Calculations on Cs2AlGaF8 [I4/mmm] with DFT (PBEsol) (remark: doubtful: the cell and its end members may not have kept one structure) yield an energy of mixing from CsAlF4 and CsGaF4 in the P4/mmm structure of 1.098 meV/atom. Calculations on scheelite-type MoBaO₄ with DFT (PBEsol) yield a mean electronic relative permittivity of 3.667, a long-wavelength refractive index (mean over directions) of 1.915 and a birefringence (extraordinary less ordinary index) of -0.005. Calculations on ScAcTeO₆ [P312, no. 149] (under uniaxial strain of -1% in the [0001] direction) with HSE06+BSE yield a refractive index at 589 nm with excitons of 2.015. With optPBE-vdW, we obtain for ZnYP [P6̄m2, no. 187] a volume of 18.9 Å³/atom.